DFT results

VASP (r2SCAN) run on carbon-doped InP with a dopant concentration of 4×10¹³ cm⁻³ under an applied strain of +0.6% (remark: the next with an even envelope) finished: separation from the next energy level = 27.7 meV
VASP (PBEsol) run on silicon strained by +0.5% and containing 4×10¹⁴ boron atoms per cm³ (remark: the next with an even envelope) finished: separation from the next energy level = 25.5 meV
VASP (r2SCAN) run on GaAs containing 2×10¹⁶ mercury atoms/cm³ at a strain of +0.6% (remark: the next with an even envelope) finished: separation from the next energy level = 24.7 meV
VASP (r2SCAN) run on Si with 3×10¹⁴ cm⁻³ As at −0.4% strain (remark: the next with an even envelope) finished: separation from the next energy level = 9.74 meV
effective-mass theory with HSE06 parameters and dopant level run on Zn-doped InP (1×10¹⁵ cm⁻³) under +0.6% strain (remark: the next with an even envelope) finished: separation from the next energy level = 27.5 meV
VASP (r2SCAN) run on Mg-doped GaP (3×10¹⁵ cm⁻³) under +0.6% strain (remark: the next with an even envelope) finished: separation from the next energy level = 33.3 meV
VASP (r2SCAN) run on GaAs with 1×10¹⁶ cm⁻³ Si at −0.4% strain (remark: the next with an even envelope) finished: separation from the next energy level = 14.7 meV
VASP (r2SCAN) run on +0.4%-strained Si with Al doping of 1 × 10¹⁵ cm⁻³ (remark: the next with an even envelope) finished: separation from the next energy level = 29.5 meV
effective-mass theory with HSE06 parameters and dopant level run on Be-doped GaP (1×10¹⁵ cm⁻³) under +0.45% strain (remark: the next with an even envelope) finished: separation from the next energy level = 26.0 meV
effective-mass theory with HSE06 parameters and dopant level run on GaAs:Ge ([Ge] = 1.3×10¹⁴ cm⁻³, ε = +0.315%) (remark: the next with an even envelope) finished: separation from the next energy level = 13.7 meV